Computed values

IrBaO₅(001) slab (space group P-1), 13.2 Å film; HSE12s (remark: doubtful: it includes the strain energy of another functional's geometry); E_surf: 0.31 J/m2
Ni₆BSn₂(111) slab (space group Fm-3m), 13.0 Å film; MACE-MPA-0 (machine-learned potential); E_surf: 1.32 J/m2
TeO₂(100) slab (space group Ima2), 10.4 Å film; HISS (remark: doubtful: it includes the strain energy of another functional's geometry); E_surf: 0.42 J/m2
BaCaPt (space group P4/nmm), (100) surface, 7.1 Å film; DFT (PBEsol); E_surf: 0.51 J/m2